Computed values

alpha-LiAlH<sub>4</sub> by derived from r²SCAN and from the RPA on formation and cohesion (on PBE's orbitals) -> formation-energy correction from the random phase approximation -0.01 eV/atom